Formula; Case; Method; Remark; Impurity segregation energy at the most favourable site with respect to a substitutional lattice site in bulk MoSi2 (negative = exothermic) [eV]
Cl substituting for Mo at the (211) twin boundary in C11b MoSi2; one solute atom per 0.85 nm²; DFT (PBEsol); "not checked against measurements; the solute relaxes over 1 Å off that site"; -2.11